Compound & Symmetry & Method & Remark & Highest-frequency Γ mode without LO–TO splitting [cm-1] \\
\hline
Cd5ZnS4Se2 & Pmm2 & SevenNet-0 (machine-learned potential) & without LO-TO splitting & 268 \\
Hg2Cd2Se3Te & P-4m2 & WC & without LO-TO splitting & 190 \\